Computed values

* ilmenite TiSnO₃: r²SCAN+rVV10 for the defects, against the other code's G0W0 band edges p-type pinning energy E_pin(p) − E_VBM(G₀W₀) 0.73 eV, n-type doping limit below the G0W0 CBM 0.35 eV